Q: What does rev-vdW-DF2 give for a 5-layer stack of MoS2 in AbA BcB CaC BcB CaC stacking (site letters run upward through the stack, cations lowercase and anions uppercase) (remark: not checked against measurements)?
A: The interlayer gap d between layers 1 and 2 from the bottom, measured between facing atomic planes is 3.019 angstrom, the interlayer gap d between layers 2 and 3 from the bottom, measured between facing atomic planes is 3.017 angstrom, the interlayer gap d between layers 3 and 4 from the bottom, measured between facing atomic planes is 3.018 angstrom and the interlayer gap d between layers 4 and 5 from the bottom, measured between facing atomic planes is 3.020 angstrom.

Task: estimate the optB86b-vdW result for a 5-layer stack of WSe2 in AbA BcB CaC BcB AbA stacking (sites lettered from the bottom, anions in capitals) (remark: not checked against measurements).
Answer: interlayer gap d between layers 1 and 2 from the bottom, measured between facing atomic planes 3.197 angstrom, interlayer gap d between layers 2 and 3 from the bottom, measured between facing atomic planes 3.196 angstrom, interlayer gap d between layers 3 and 4 from the bottom, measured between facing atomic planes 3.196 angstrom and interlayer gap d between layers 4 and 5 from the bottom, measured between facing atomic planes 3.197 angstrom